Simulation summary

HISS gives a vacancy of Zr in monoclinic ZrO2 (P21/c) (net spin 0 μB at charge 0 and 1 μB at charge -1) (remark: a lower electronic state was found; one vibration describes it poorly; from an extrapolated curve; such barriers missed their lab check, and real ones can be far lower) a classical electron-capture energy barrier from the crossing of the configuration-coordinate curves, initial charge 0 of 0.13 eV and a Marcus barrier for electron capture in charge state 0 of 0.00 eV. CCSD(T)//PBE0-D3(BJ) predicts that the gas-phase reaction NbEtCl4 → NbCl4 + Et (remark: not checked against measurements) has a DH_298 (bond dissociation enthalpy) of 161.8 kJ/mol.